Calculated properties

Calculations on the (110) surface of Y8IrZn2 (C2/m) (14.5 Å film) with r2SCAN yield a calculated band gap of 0.00 eV.
With SevenNet-l3i5+D3(BJ) (machine-learned potential), we obtain for the calcium nitride(10-11) surface (#164) (14.8 Å thick layer) a specific surface energy of 0.86 J/m².